rev-vdW-DF2 predicts that Al-terminated γ-TiAl(110) slab with S in a subsurface interstitial position (indices of the four-atom cell, 1.5 S atoms/nm², most stable site 2.15 to 5 Å deep) (remark: metastable, as a structure with a displaced host atom lies lower) has a vibrational frequency of S in the fixed host (lowest of three modes) of 303 cm⁻¹, a vibrational frequency of S in the fixed host (middle of three modes) of 438 cm⁻¹ and a vibrational frequency of S in the fixed host (highest of three modes) of 453 cm⁻¹.
LAK on r2SCAN geometries gives an In atom (neighbours O at 2.05, 2.06, 2.12, 2.27 and 2.33 Å; nearest metal In at 3.28 Å; 6.58 Å from the defect) at an O vacancy holding one H (charge 0; as H on metal; the missing O was bonded to 2 In and 1 Zn; nearest metals In at 2.0 Å, Zn at 2.1 Å, In at 2.6 Å, Ga at 3.2 Å and Ga at 3.3 Å) in a-InGaZnO4 obtained at a quenching rate of 270 K ps⁻¹ (remark: not checked against measurements; a learned potential made the glass; it may ionize in a larger cell; the isotropic part lacks core polarization; this form is never the stable one in HSE06) an isotropic ¹¹⁵In hyperfine coupling of 262 MHz, a principal ¹¹⁵In hyperfine value (smallest in size) of 258 MHz, a principal ¹¹⁵In hyperfine value (middle in size) of 258 MHz and a principal ¹¹⁵In hyperfine value (largest in size) of 271 MHz.
DD-r2SCAN gives a defect pair of substitutional Pt and substitutional S (Pt_Si–S_Si) in c-Si (net spin 0 μB at charge +2 and 1 μB at charge +1) a transition level above valence band (+2/+1) of 0.26 eV and a transition level below conduction band (+2/+1) of 0.89 eV.
ωB97M-V/C-PCM//B3LYP-D4 gives the HF/HCl-driven aqueous cleavage of the Si-O bond in the SiO_xN_y model cluster Si(NH2)(OH)2-OSiH3 (3 further explicit waters, etchant at 1 mol/L, its parts already together, an alternative to the lowest path found, associative path) (remark: this method missed its lab check; rough, as a constrained structure stands in for a saddle) a Gibbs energy barrier at 25 °C (largest rise from the reactants or any minimum reached first) of 39.2 kJ/mol.
RPBE//r2SCAN+rVV10 predicts that the reaction N-H* + N-Ti(OiPr)3* → (N)2Ti(OiPr)2* + iPrOH (later ligand exchange; following N-H* + Ti(OiPr)4 → N-Ti(OiPr)3* + iPrOH; the grafted Ti is bonded to one NH of the surface) on (0001)-oriented beta-Si3N4 with surface concentrations of 6.0 NH2/nm2 and 6.0 NH/nm2 (1.50 nm² cell) (remark: r2SCAN+rVV10 missed its lab check on barriers; may be largely strain) has an activation barrier of 1.41 eV, a reverse barrier (from the adsorbed products) of 0.34 eV and an overall barrier (largest rise from any state to a later one, desorption included) of 1.41 eV.
rev-vdW-DF2 gives the elementary step Ru(CH2CHCH2)2* + O* → Ru(CH2CHCH2)* + CH2CHCH2O* on Ru(0001) (remark: the saddle is only one stage's, and another may be higher; a lower path, on which other bonds change too, may exist; the barrier may be far too high, as the path may not begin at the reactant's lowest pose; DFT didn't follow the whole path) a Ru-C distance in the transition state (breaking bond) of 3.17 Å, a C-O distance in the transition state (forming bond) of 1.95 Å, a magnitude of the transition state's imaginary frequency (rigid slab) of 463 cm-1, a net Bader charge on the adsorbate in the transition state of -0.71 e and a zero-point correction to the forward barrier of 0.06 eV.
G0W0@ωB97X-D3(BJ)//ωB97X-D3(BJ) gives gaseous W(OMe)3 (name: trimethoxotungsten) (remark: not checked against measurements) a binding energy of occupied level 13 (counted from the highest, with levels of like energy grouped) of 15.9 eV, a binding energy of occupied level 14 (counted from the highest, with levels of like energy grouped) of 15.9 eV, a binding energy of occupied level 15 (counted from the highest, with levels of like energy grouped) of 16.1 eV, a binding energy of occupied level 16 (counted from the highest, with levels of like energy grouped) of 17.0 eV, a binding energy of occupied level 17 (counted from the highest, with levels of like energy grouped) of 21.7 eV and a binding energy of occupied level 18 (counted from the highest, with levels of like energy grouped) of 22.3 eV.
HSE06-D3(BJ)//r2SCAN+rVV10 gives the etch reaction InF3(s) + 2 Htfac(g) → InF(tfac)2(g) + 2 HF(g) (tfac = trifluoroacetylacetonate) of bulk InF3 crystal [R-3c] (remark: only r2SCAN+rVV10 has a lab check's verdict) an overall reaction energy per atom removed of 2.05 eV.
G0W0@ωB97X-D3(BJ)//ωB97X-D3(BJ) predicts that gaseous ZrCp(OH)3 (name: (cyclopentadienyl)trihydroxozirconium) (remark: not checked against measurements) has a binding energy of occupied level 13 (counted from the highest, with levels of like energy grouped) of 27.2 eV, a binding energy of occupied level 14 (counted from the highest, with levels of like energy grouped) of 29.2 eV and a binding energy of occupied level 15 (counted from the highest, with levels of like energy grouped) of 37.0 eV.
LDA predicts that a bilayer of ZrSSe (Se-Zr-S from the bottom) on SnSe2 in AbC AcB stacking (sites lettered from the bottom, anions in capitals, strained to a common lattice) (remark: not checked against measurements) has an interlayer spacing between the facing atomic planes of 2.947 Å, an electrostatic potential step (vacuum above minus below) of 127.3 mV, an interlayer shear mode of rigid layers of 12.7 cm-1 and an interlayer breathing mode of rigid layers of 32.9 cm-1.
PBEsol gives AlCo [Pm-3m] (in tension along [211], other stresses relaxed) a true tensile stress (at 1% tensile strain) of 2.95 GPa, a true tensile stress (at 2.5% tensile strain) of 6.80 GPa, a true tensile stress (at 5% tensile strain) of 12.1 GPa, a true tensile stress (at 7.5% tensile strain) of 16.2 GPa, a true tensile stress (at 10% tensile strain) of 19.4 GPa and a true tensile stress (at 12.5% tensile strain) of 21.8 GPa.
HSE06 gives an interstitial O2 molecule in amorphous In-Ga-Zn oxide (In:Ga:Zn = 3:1:2) (remark: a learned potential made the glass; not checked against measurements, and a related check on crystals missed) a standard deviation over sites beside voids of the effective correlation energy U of 0.45 eV.
ωB97M-V/SMD//B3LYP-D4 gives the aqueous oxidation of the Si-Si bond of SiH(OH)-SiH2 in the ring SiH(OH)(SiH2)5 (a cluster model of amorphous silicon) by peracetic acid (3 further explicit waters, etchant at 1 mol/L, multistep oxidation) (remark: this method missed its lab check) a gas-phase electronic part of the Gibbs energy barrier at 25 °C of 45.9 kJ/mol, a continuum solvation part of the Gibbs energy barrier at 25 °C of -31.3 kJ/mol, a zero-point part of the Gibbs energy barrier at 25 °C of 3.9 kJ/mol, a thermal enthalpy part of the Gibbs energy barrier at 25 °C of -1.7 kJ/mol and an entropic (-TΔS) part of the Gibbs energy barrier at 25 °C of 60.7 kJ/mol.
rev-vdW-DF2//r2SCAN+rVV10 gives the ligand transfer F* + SiCl2(CH3)2 → Cl* + SiFCl(CH3)2, which hands Cl to a top Pb atom (originally bonded to 7 F) on (111) face of β-PbF2 (1.35 nm² cell) (remark: not checked against measurements; may include a rearrangement of the surface) a reaction energy (from the most strongly bound state found to the separated products) of 0.60 eV.
HSE06 predicts that a defect pair of As substituting for N and Fe substituting for Ga (As_N–Fe_Ga) in wurtzite GaN (charge +2, spin 5/2, about Cs symmetry, nucleus: Ga with 4 N at 1.93 to 1.96 Å, 3.27 Å from the atom with the most spin, mean of 4 alike) (remark: a state with opposed spins is lower; not HSE06's ground state; the isotropic part lacks core polarization) has a principal ⁶⁹Ga hyperfine value (smallest in size) of 6.62 MHz, a principal ⁶⁹Ga hyperfine value (middle in size) of 7.22 MHz and a principal ⁶⁹Ga hyperfine value (largest in size) of 10.7 MHz.
r2SCAN predicts that a Zn atom (bonded to 4 O at 1.93 to 2.02 Å) in non-crystalline Ga-Zn oxide of metal composition Ga:Zn = 2:1 (defect-free, quenched sample 6) (remark: such values missed their lab check; a learned potential made the glass) has a quadrupole coupling C_Q of ⁶⁷Zn of 12.1 MHz and a field-gradient asymmetry η of 0.39.
DD-r2SCAN gives La on Hf's site next to a vacancy of O in monoclinic HfO2 [P21/c] (in its lowest form at each charge) (remark: not checked against measurements) a transition level above valence band (+1/0) of 4.36 eV, a pressure coefficient of the transition level's height above the valence band (+1/0) of 4 meV/GPa and a pressure coefficient of the transition level's depth below the conduction band (+1/0) of 4 meV/GPa.
ωB97M-V/SMD//B3LYP-D4 with no outer waters predicts that [Bi(C2H4NO2)(OH)(H2O)3]+ in aqueous media (pentagonal pyramidal, singlet, ligand bound by 1 amine N and 1 carboxyl O; ligand, in any protonation state: glycinate) has a Wiberg bond order from Bi to the ligand's carboxyl O of 0.37, a Wiberg bond order from Bi to the ligand's amine N of 0.40, a Wiberg bond order from Bi to hydroxide of 0.71, a lowest Wiberg bond order from Bi to water of 0.14 and a highest Wiberg bond order from Bi to water of 0.19.
HSE06 on r2SCAN geometries predicts that an O atom (bonded to 2 In and 1 Zn; to 2 In and 2 Zn without the defect; 1.69 Å from the defect) at interstitial H (charge +1; as a hydroxyl; nearest metals Zn at 2.5 Å, In at 2.6 Å, In at 2.7 Å, In at 3.1 Å and Zn at 3.1 Å) in non-crystalline In-Zn oxide of metal composition In:Zn = 2:1 (remark: such values missed their lab check; a learned potential made the glass; includes a lasting rearrangement of the glass) has a quadrupole coupling C_Q of ¹⁷O of -3.28 MHz.
HSE06 on r2SCAN+rVV10 geometries gives tetragonal P42/nmc Hf0.25Zr0.75O2 with Gd substituting 6.25% of the cation sites and charge-compensating vacancies on 1.56% of the O sites (stress-free, one quasi-random Zr23Hf7Gd2O63 cell) (remark: the same calculation in r2SCAN+rVV10 missed its lab check) an energy relative to the polar Pca21 phase of 10.7 meV per formula unit.
PBEsol gives Sc-doped polar orthorhombic HfO2 (Pca2₁) with Sc on 12.5% of cation sites and charge-compensating vacancies on 3.12% of O sites ((111) film at 0% biaxial strain, one quasi-random Hf28Sc4O62 cell, uniform polarization reversal with the polar and spacer layers swapping roles) (remark: the same calculation in r2SCAN+rVV10 missed its lab check; real films switch at far lower fields) an intrinsic coercive field from the path's steepest slope (forward) of 11.3 MV/cm and an intrinsic coercive field from the path's steepest slope (backward) of 11.8 MV/cm.
transition-state theory on ωB97M-V//r2SCAN+rVV10 gives the ligand transfer F* + SiI4 → I* + SiFI3, which hands I to a top La atom (originally bonded to 9 F) on LaF3(0001) facet (1.33 nm² cell) (remark: r2SCAN+rVV10 missed its lab check on barriers; other bonds change too) a log10 of the rate of crossing the barrier in s⁻¹ (from the gas at 1 Torr, per free site, 150 °C) of 4.1, a log10 of the rate of crossing the barrier in s⁻¹ (from the gas at 1 Torr, per free site, 250 °C) of 3.3, a log10 of the rate of crossing the barrier in s⁻¹ (from the gas at 1 Torr, per free site, 350 °C) of 2.8, a log10 of the rate constant of crossing the barrier in s⁻¹ (from the adsorbed state, 150 °C) of 7.5, a log10 of the rate constant of crossing the barrier in s⁻¹ (from the adsorbed state, 250 °C) of 8.4 and a log10 of the rate constant of crossing the barrier in s⁻¹ (from the adsorbed state, 350 °C) of 9.1.
r2SCAN predicts that a Ga atom (bonded to 4 O; 2.61 Å from the defect) at interstitial H (charge -1; as H on metal; nearest metals Ga at 1.5 Å, Ga at 2.6 Å, Ga at 2.6 Å, In at 2.9 Å and Zn at 3.2 Å) in amorphous In-Ga-Zn oxide (In:Ga:Zn = 1:4:1) (remark: such values missed their lab check; a learned potential made the glass; usually not the lowest form at this charge; includes a lasting rearrangement of the glass) has a quadrupole coupling C_Q of ⁷¹Ga of 14.6 MHz and a field-gradient asymmetry η of 0.55.
r2SCAN+rVV10//rev-vdW-DF2 predicts that the reaction Ir(EtCp)(cod)* + O* → Ir(cyclo[C(CHCH3)CHCHCHCH])(cod)* + OH* on Ir(211) precovered with 7.7 O per nm² (1.82 nm² cell, cod: 1,5-cyclooctadiene) (remark: the same calculation in rev-vdW-DF2 missed its lab check on clean surfaces' barriers; the clean surface was searched harder than the layer; it binds differently on the clean surface; the clean surface's cell may differ in width) has an energy of the transition state less that on the clean surface, both relative to the gas of 2.59 eV.
transition-state theory on rev-vdW-DF2 gives Zn_1 on clean TiC(100) (remark: the same calculation in r2SCAN+rVV10 missed its lab check on barriers; the prefactor is assumed, and may be tenfold off; only a scale, as the barrier is under 3 kT) a rate per path of hopping in the easiest direction (100 °C) of 4.9e+11 s⁻¹, a rate per path of hopping in the easiest direction (250 °C) of 1.5e+12 s⁻¹ and a rate per path of hopping in the easiest direction (400 °C) of 3e+12 s⁻¹.
rev-vdW-DF2//r2SCAN+rVV10 predicts that the reaction RuO4 → RuO3* + O* (dissociative adsorption) on clean aluminum (111) surface (1.10 nm² cell) (remark: r2SCAN+rVV10 missed its lab check on barriers; a higher saddle may lie on the way; a lower path may exist; other bonds change too; the saddle covers only a later part of the step; the saddle covers only part of the step) has a reverse barrier of 1.56 eV.
PBEsol on HSE06 geometries predicts that a defect pair of C substituting for N and Mg substituting for Al (C_N–Mg_Al) in w-AlN (charge +1, spin 1/2, about C1 symmetry) (remark: this charge is never the stable one) has a net spin on all the Al atoms of 0.10 electrons, a net spin on all the C atoms of 0.60 electrons, a net spin on all the Mg atoms of 0.04 electrons and a net spin on all the N atoms of 0.26 electrons.
RPBE//rev-vdW-DF2 predicts that the reaction TiCpCl3(g) + 4/3 NH3(g) → TiN(s) + CpH(g) + 1/6 N2(g) + 3 HCl(g) (remark: this method missed its lab check, putting depositions too far uphill) has an electronic reaction energy of 2.44 eV, a reaction free energy with each gas at 1 bar (200 °C) of 1.00 eV, a reaction free energy with each gas at 1 bar (300 °C) of 0.77 eV and a reaction free energy with each gas at 1 bar (400 °C) of 0.55 eV.
r2SCAN predicts that Mo substituting for Ti (Mo_Ti) in rutile (TiO2) (net spin 1 μB at charge +1 and 2 μB at charge 0) (remark: depends on the cell's size; the host also self-traps holes; such barriers missed their lab check, and real ones can be far lower) has a classical capture barrier from the configuration-coordinate curves (hole capture at charge 0) of 0.72 eV.
dielectric-dependent r2SCAN hybrid on r2SCAN geometries predicts that the Zn vacancy at the threading screw (c-type) dislocation in ZnO [P63mc] (Burgers vector [0001], line along [0001], lowest core structure found, one defect per 10.4 Å of line) (remark: the same calculation in r2SCAN missed its lab check in Si) has a binding energy to the dislocation (positive if they attract, Fermi level at mid-gap, charge 0 at the core and -2 in the bulk) of 3.52 eV.
r2SCAN gives a Cl interstitial (Cl_i) in NbC [Fm-3m] (another low site, Cl takes a site of C and pushes that atom out, Cl next to 6 Nb and 7 C, host C displaced off the lattice sites, 0.12 Å from the nearest ideal C site) a Bader charge of Cl of -0.81 e and a Bader volume of Cl of 15.0 Å³.
HSE06-D3(BJ)//r2SCAN+rVV10 predicts that the reaction O-H* + O-Mn(iPr-amd)* → (O)2Mn* + HiPr-amd (later ligand exchange; following O-H* + Mn(iPr-amd)2 → O-Mn(iPr-amd)* + HiPr-amd; the grafted Mn is bonded to one O and one OH of the surface; iPr-amd = N,N'-diisopropylacetamidinato) on amorphous SiO2 with 4.1×10¹⁴ OH/cm² (1.45 nm² cell) (remark: not checked against measurements; a second program differs on some of this step's energies; one patch of a glass that a learned potential made) has a reaction energy (to the separated products) of 1.52 eV, a reaction energy (to the adsorbed products, before desorption) of -0.39 eV and a desorption energy of the gaseous product of 1.92 eV.